Calculated properties

## IrGe (space group Pnma, orthorhombic)
HSE06 results
incompressibility: 184 GPa

## CdMn2SSe2 (space group Imm2, orthorhombic)
r²SCAN results
remark: not the ground state; doubtful
computed bandgap energy: 0.82 eV

## CSe2 (space group Pbcn), at 2 GPa
r²SCAN+D3(BJ) results
mean atomic volume: 24.9 Å^3/atom

## K4Li2AlGaP4 (space group I222, orthorhombic), -0.75% biaxial strain in the (001) plane
r²SCAN results
effective mass of electrons: 0.70 m_0

## CuMn2Se4 (space group C2/m, monoclinic)
HISS results
net spin moment: 1.00 Bohr magnetons per atom

## PbSnMgTe3 (space group C2/m, monoclinic), C2 order with 57% unlike pairs
mBJ results
remark: doubtful: a label or description may not fit the structure that was computed
onset of the high-absorption region (α ≥ 10/μm): 1.376 eV
R(589 nm): 50.31 %
index of refraction at 589 nm: 4.805
extinction coefficient at 589 nm: 2.233
index of refraction at 193 nm: 1.457
extinction coefficient at 193 nm: 1.983

## ZrPt2S6 (space group C2/m, monoclinic), -1.5% uniaxial strain along [010]
HSE06+D3 results
mean atomic volume: 20.2 Å^3/atom

## BaBi2PdO5 (space group P4/mbm, tetragonal)
rSCAN results
median ħω of optical transitions: 4.923 eV